In₃GaN₂As₂ in No. 115, (100) plane strained biaxially by -2% by PBEsol -> cell volume per atom 19.5 Å^3/atom